Computed values

HfZr3N (Pm-3m)
functional: PBEsol
density of states within about 0.2 eV of the Fermi level: 0.824 states/eV per atom
shear modulus (Hill average): 80.35 GPa
Young's modulus (Hill average): 203.9 GPa
elastic constant C11: 235.6 GPa
elastic constant C12: 102.9 GPa
elastic constant C44: 91.32 GPa

cubic Cs2KMoBr6 (Fm-3m, #225)
functional: r2SCAN+D3(BJ)-ATM
energy of formation: -1.7 eV per atom

trigonal TiSi2C3 (P3m1, #156)
functional: HLE17
mean electron mass: 0.62 electron masses

trigonal rubidium tellurite (P321, #150), under biaxial strain of +1.5% in the (0001) plane, other dimensions fixed
functional: r2SCAN
lowest optical phonon at the zone centre (negative if imaginary): 57.64 cm⁻¹